Computed values

When a neutral Bi interstitial in Sr4Bi3 (space group I-43d) (28-atom cell) is calculated with GGA-PBEsol, the largest shift of a host atom is 0.406 Å.
We ran GGA-PBEsol on the neutral Ag self-interstitial (Ag_{i}) in 4H-elemental silver (36-atom simulation cell) and found that its largest shift of a host atom is 1.160 Å.
When a neutral H interstitial in ZrGa3 (space group C2/m) (32-atom cell) is calculated with GGA-PBE, the largest shift of a host atom is 0.125 Å.
When the neutral Pt self-interstitial (Pt_{i}) in PtSeTe (space group P3m1) (27-atom simulation cell) is calculated with GGA-PBEsol, the largest shift of a host atom is 0.243 Å.
We ran GGA-PBEsol on the neutral O self-interstitial (O_{i}) in CaIn2O4 (calcium indate) (space group Fd-3m) (28-atom simulation cell) and found that its largest shift of a host atom is 0.701 Å.
When neutral Li in an interstitial position (Li_{i}) in silver hafnium tungsten sulfide (Ag2HfWS6) (space group R3) (30-atom simulation cell) is calculated with GGA-PBE, the largest shift of a host atom is 0.296 Å.
When neutral H in an interstitial position (H_{i}) in fcc iridium (27-atom simulation cell) is calculated with GGA-PBE, the largest shift of a host atom is 0.045 Å.
When neutral Li in an interstitial position (Li_{i}) in ordered GaP0.5Sb0.5 (space group R3m) (32-atom simulation cell) is calculated with GGA-PBE, the largest shift of a host atom is 0.083 Å.
When the neutral Ca vacancy (V_{Ca}) (10-fold site) in anti-Ruddlesden-Popper Ca4Sb2O (space group I4/mmm) (35-atom simulation cell) is calculated with r2SCAN meta-GGA, the largest shift of a host atom is 0.342 Å.
When a neutral N vacancy (site 3 of 6) in AlGaB4N6 (space group Pm) (24-atom cell) is calculated with r2SCAN meta-GGA, the largest shift of a host atom is 0.177 Å.
When neutral H in an interstitial position (H_{i}) in W2B (ditungsten boride) (space group I4/mcm) (24-atom supercell at -2% (001) epitaxial strain) is calculated with GGA-PBE, the largest shift of a host atom is 0.049 Å.
We ran GGA-PBEsol on the neutral O vacancy (V_{O}) (4-fold site) in ordered Hf0.75Zr0.25O2 (space group I-42m) (24-atom simulation cell) and found that its largest shift of a host atom is 0.094 Å.
We ran GGA-PBEsol on the neutral Pt self-interstitial (Pt_{i}) in tin platinum telluride (SnPtTe4) (space group P2/m) (24-atom simulation cell) and found that its largest shift of a host atom is 0.548 Å.
When neutral N in an interstitial position (N_{i}) in intermetallic AlCu (space group R-3m) (32-atom simulation cell) is calculated with GGA-PBE, the largest shift of a host atom is 0.165 Å.
When the neutral S self-interstitial (S_{i}) in NaYS2 (sodium yttrium sulfide) (space group R-3m) (28-atom simulation cell) is calculated with r2SCAN meta-GGA, the largest shift of a host atom is 1.062 Å.
When neutral Li in an interstitial position (Li_{i}) in CoF2 (cobalt difluoride) (space group P4_2/mnm) (24-atom supercell at -1.6% (001) epitaxial strain) is calculated with GGA-PBEsol, the largest shift of a host atom is 0.151 Å.